[r2SCAN on HSE06 geometries] MgO (Fm-3m), Ti replacing Mg (Ti_{Mg}), charge 0, S = 1, approximately C2h symmetry: net spin on all the Mg atoms = 0.06 electrons, net spin on all the O atoms = 0.27 electrons, net spin on all the Ti atoms = 1.67 electrons